First-principles data

When a free-standing 0.48 nm thick (111) film of Ta (Im-3m) (5 atomic layers, 300 K, current along [1-21]) is calculated with RPBE on rescaled r2SCAN geometries (remark: not checked against measurements; functionals differ widely on its moments), the ballistic conductance per width is 4.63 G₀/nm, the ballistic conductance per cross-sectional area is 0.744 ×10¹⁵ S/m², the ratio to the bulk's ballistic conductance per area is 0.438 and the ratio to the bulk's conductivity (at the same constant relaxation time) is 0.253.

We ran r2SCAN+rVV10 on polar orthorhombic (Pca21) Hf<sub>0.5</sub>Zr<sub>0.5</sub>O<sub>2</sub> with Y on 6.25% of the cation sites and compensating vacancies on 1.56% of the O sites ((001) layer under equibiaxial strain of +2%, one Hf<sub>15</sub>Zr<sub>15</sub>Y<sub>2</sub>O<sub>63</sub> special quasi-random cell, domain-wall-free polarization reversal through the tetragonal phase) (remark: the tetragonal structure is no minimum here, so the path may pass by others) and found that its volume per cation site (at the transition state) is 34.93 Å³ and its theoretical band gap (at the transition state) is 4.20 eV.

When gaseous BH3(thf) (name: trihydrido(tetrahydrofuran)boron) is calculated with binary-encounter-Bethe (BEB) theory on Hartree-Fock orbitals with an ωB97M-V threshold (remark: not checked against measurements), the total electron-impact ionization cross section at 12 eV is 0.353 Å², the total electron-impact ionization cross section at 15 eV is 1.46 Å², the total electron-impact ionization cross section at 20 eV is 4.26 Å², the total electron-impact ionization cross section at 30 eV is 8.88 Å², the total electron-impact ionization cross section at 50 eV is 12.9 Å² and the total electron-impact ionization cross section at 70 eV is 13.9 Å².

We ran DFT-r2SCAN on a Ga atom (bonded to 5 O; 3.28 Å from the defect) at interstitial H (charge -1; as a hydroxyl; nearest metals In at 2.7 Å, In at 2.7 Å, In at 2.7 Å, Ga at 2.8 Å and In at 3.2 Å) in amorphous In-Ga oxide (In:Ga = 3:1) (remark: not checked against measurements; a learned potential made the glass; metals trap two of the electrons, and in HSE06 such forms are almost never as stable as charge +1; includes a lasting rearrangement of the glass; without the cell's charged background, about 0.2 eV higher per unit of positive charge; with the core hole its sign may differ) and found that its initial-state Ga 1s binding-energy shift (relative to its element's mean in the defect-free film) is 0.03 eV and its initial-state Ga 1s binding-energy shift (relative to the same atom without the defect) is 0.06 eV.

We ran PBEsol + dilute-defect thermodynamics on interstitial Ru (Ru<sub>i</sub>) in ruthenium monosilicide (Pm-3m) (remark: not checked against measurements; a host atom left its site as it relaxed; may not be converged with the cell's size) and found that its effective formation energy at low temperature (stoichiometric crystal) is 8.54 eV.

We ran r2SCAN molecular dynamics on one impact of a neutral 5 eV F atom on rearranged form of amorphous SiO2 with F (incident along the normal, aimed at a point 0.1 Å from the highest Si atom, on a line that passes 0.89 Å from F 0.8 Å above the top and 0.10 Å from Si 0.4 Å below the top, slab at 0 K, depths below the host's highest atom, negative above it) (remark: one trajectory, not a mean; a learned potential made the glass) and found that its depth of the projectile (at 71.3 fs) is -0.82 Å, its depth of the projectile (at 106.9 fs) is -0.77 Å, its depth of the projectile (at 145.9 fs) is -1.06 Å, its depth of the projectile (at 184.9 fs) is -1.16 Å and its depth of the projectile (at 223.9 fs) is -1.41 Å.

When tricarbonyl(trimethylenemethane)ruthenium adsorbed on a full inhibitor layer of (dimethylamino)trimethylsilane (bound by SiMe3(NMe2) → SiC5H14N* + ½ H2; 2.0 per nm²), less one molecule per cell, on bare Co(0001) (1.47 nm² cell) is calculated with transition-state theory on rev-vdW-DF2//r2SCAN+rVV10 (remark: not checked against measurements; with estimated vibrations), the Arrhenius activation energy of molecular desorption (250 °C) is 2.96 eV, the log10 of the rate constant of molecular desorption in s⁻¹ (150 °C) is -17.1, the log10 of the rate constant of molecular desorption in s⁻¹ (250 °C) is -10.4 and the log10 of the rate constant of molecular desorption in s⁻¹ (350 °C) is -5.8.

We ran ωB97M(2) with measured sublimation enthalpies and rev-vdW-DF2's formation energy of the solid on the reaction TaI5(g) + 2 SiCl4(g) + 13/2 H2(g) → TaSi2(s) + 8 HCl(g) + 5 HI(g) (remark: the same calculation in ωB97M-V missed its lab check) and found that its reaction enthalpy at 298 K is 7.81 eV.

When the gas-phase dissociative electron attachment e⁻ + SiF3(NHMe) → SiF3 + NHMe⁻ is calculated with CCSD(T)//ωB97X-D3(BJ) (remark: not checked against measurements), the thermochemical threshold energy at 0 K is 4.41 eV.

When gaseous Ti(C5Me5) (name: (pentamethylcyclopentadienyl)titanium) is calculated with ωB97M-V//ωB97X-D3(BJ) (remark: a ground state's spin is unsure), the ground-state spin multiplicity is 4.

We ran HSE06 on r2SCAN geometries on a Zn atom (bonded to 4 O; 3.68 Å from the defect) at an O vacancy (charge +2; the missing O was bonded to 4 In; nearest metals In at 1.8 Å, In at 2.2 Å, In at 2.2 Å, In at 2.8 Å and In at 3.6 Å) in In-Ga-Zn oxide (amorphous, 5:1:6 metal atomic ratio) (remark: such values missed their lab check; a learned potential made the glass; includes a lasting rearrangement of the glass) and found that its quadrupole coupling C_Q of ⁶⁷Zn is 22.4 MHz.

We ran r2SCAN ΔSCF on a C substitutional on Si (CSi) in beta-silicon nitride (charge -2, atom: Si with 4 N at 1.72 to 1.90 Å and 1 C at 1.94 Å, 1.9 Å from the defect) (remark: such values missed their lab check; the frozen core may make Si's shifts 10 to 20% too large) and found that its core-level Si 2p binding-energy shift (relative to the perfect crystal) is -1.93 eV, its initial-state part of the Si 2p shift (relative to the perfect crystal) is -1.70 eV and its final-state (screening) part of the Si 2p shift (relative to the perfect crystal) is -0.23 eV.

When HCl adsorbed on the W(110)(2×1)-O surface with O in threefold hollows at 1/2 ML (coverage 0.88 per nm², reacted: split into Cl (on W) and H (on W), 1 Cl-H bond opened) is calculated with r2SCAN+rVV10 (remark: not checked against measurements; other products may be lower), the reactive adsorption energy from the gas (negative if exothermic) is -2.22 eV.

When the reaction Al(CH3)3(g) + H* → Al(CH3)2* + CH4(g) (exchange with a surface group; the molecule's C atom bonds to the surface group's H atom, and the rest of the molecule stays on the surface) at a surface P atom on In<sub>0.5</sub>Ga<sub>0.5</sub>P(001)-(2×2), H-covered (1.28 nm² periodic cell with one H atom on every dimer) is calculated with RPBE//r2SCAN+rVV10 (remark: not checked against measurements; one random arrangement of the alloy), the adsorption energy before reaction (negative if bound) is -0.13 eV, the reaction energy (from the separated reactants to the separated products) is -0.53 eV, the reaction energy (from the separated reactants to the adsorbed products, before desorption) is -0.36 eV and the desorption energy of the gaseous product is -0.17 eV.

When the reaction MoCl5 → MoCl4* + Cl* at a full inhibitor layer of acetylacetone (enol) (bound by Hacac + OH* → C5H7O2* + H2O; 3.1 per nm²), less one molecule per cell, on a-Ta<sub>2</sub>O<sub>5</sub> with an OH site density of 4.7 sites/nm² (1.27 nm² supercell, gas pressure 10 Pa) is calculated with transition-state theory on optB88-vdW//r2SCAN+rVV10 (remark: not checked against measurements; a product has no bond to the surface, and might desorb; from a constrained structure, not a true saddle; one patch of a glass that a learned potential made; other bonds change too; the product can fall back, so it assumes a further step that takes 1 s; the reference layer relaxed to a lower form; the slab has a lower form; with estimated vibrations), the log10 of the net rate per site in s⁻¹, ignoring competing reactions (250 °C) is 3.8, the log10 of the net rate per site in s⁻¹, ignoring competing reactions (400 °C) is 1.5 and the log10 of the net rate per site in s⁻¹, ignoring competing reactions (550 °C) is -1.2.

We ran DFT-r2SCAN on an O atom (bonded to 1 Ga and 2 Zn; 3.77 Å from the defect) at interstitial H (charge +1; as a hydroxyl; nearest metals Ga at 2.4 Å, Ga at 2.5 Å, Zn at 2.8 Å, Zn at 2.9 Å and Zn at 3.3 Å) in amorphous gallium-zinc oxide (2:1 Ga:Zn) (remark: not checked against measurements; a learned potential made the glass; includes a lasting rearrangement of the glass; without the cell's charged background, about 0.2 eV higher per unit of positive charge; with the core hole its sign may differ) and found that its initial-state O 1s binding-energy shift (relative to its element's mean in the defect-free film) is -0.19 eV and its initial-state O 1s binding-energy shift (relative to the same atom without the defect) is 0.23 eV.